DFT results

At the MVS level, Cd3PbSSeTe2 [Fmmm] shows a DOS near EF (about ±0.4 eV) of 0.117 states/eV per atom.
At the AM05 level, Cu replacing Co (CuCo) in TiIrCo4 [F-43m] (1 out of 16) shows a DOS near EF (about ±0.4 eV) of 1.270 states/eV per atom, a spin polarization near the Fermi level of -52.80 %, a total spin moment per cell of 21.93 Bohr magnetons and a maximum local spin moment of 1.496 Bohr magnetons.
At the mBEEF level, the (110) facet of RbAuC2 [P4/mmm] (t_film = 9.5 Å) shows an electron affinity χ of 2.63 eV.
According to r2SCAN+rVV10, the (110) facet of TiTaNiAu [P4mm] (t_film = 4.5 Å) has a WF of 4.45 eV.
According to r2SCAN+SOC, the (110) facet of NbRh2Al3 [P4/mmm] (t_film = 10.4 Å) has a surface energy per unit area of 2.04 J/m^2.
At the r2SCAN+SOC level, P replacing Se (PSe) (site 2 of 2) in Y4InSe3 [I4/mmm] (1 out of 15) shows a DOS near EF (about ±0.4 eV) of 0.281 states/eV per atom.
According to PBEsol, the (001) surface of CrSi [P4/nmm] (10.3 Å film) has a net magnetic moment μ of 0.53 Bohr magnetons per atom.
According to HISS, the (100) facet of Zr4NiCu [I422] (t_film = 6.5 Å) (remark: doubtful: it includes the strain energy of another functional's geometry) has a surface energy per unit area of 1.88 J/m^2.